Computed values

## TaNbGe in I4mm
HSE06 results
remark: doubtful: it includes the strain energy of another functional's geometry
formation energy: -0.31 eV/atom

## cubic Cu3Cr in Pm-3m, no. 221
PBEsol+DMFT results
largest lasting moment of a d shell in the paramagnet: 4.195 μB
largest instantaneous moment of a d shell: 4.296 μB

## cubic FePd7 in Fm-3m, no. 225
r2SCAN results
volume: 14.7 Å³/atom

## tetragonal ordered TiPtCuIn0.5Al0.5 in P-4m2, no. 115
LDA results
theoretical band gap: 0.00 eV